Computed values

underdense amorphous InGaZnO4 of density 4.75 g/cm³, O atom (neighbours Zn at 1.87 Å (which has 4 O), Zn at 1.99 Å (4 O), Zn at 2.06 Å (5 O), In at 2.24 Å (5 O)), defect-free, quenched sample 3, 1 eV broadening, energy scale calibrated to ZnO's measured peak by r²SCAN with half a core hole (remark: such values missed their lab check; a learned potential made the glass) → O K-edge absorption onset at a cross section of 0.25 Mb 531.58 eV, spectral centroid E_c of the oxygen K-edge absorption in the range 528 to 548 eV 539.02 eV, O K-edge XAS peak position (1st of 3 peaks) 534.0 eV, energy position of oxygen K-edge XANES peak 2 of 3 537.9 eV, O K-edge XAS peak energy E_peak (3rd of 3) 542.5 eV